A Zr atom (in C4H11N2Zr; bonded to 2 N and C, and to 2 O of the surface) of the adsorbed product of the step O-Zr(NMe2)3* → O-Zr(NMe2)(NMeCH2)* + HNMe2 (earlier: Zr(NMe2)4 binds at O-H and loses NMe2 as HNMe2) on OH-terminated m-ZrO₂(1̄11) (4.5 bridging OH nm⁻²) (areal coverage of 0.75 per square nanometer) was studied in HSE06 ΔSCF on r2SCAN+rVV10 geometries (remark: its lab check passed, but had no case like this; its calibration, in a metal, may not carry over; the product may have lower forms; less sure for a transition metal in a compound), where its Zr 3d5/2 BE (vs. E_vac of the adsorbate-free surface, one-point calibration to experiment) equals 184.97 eV.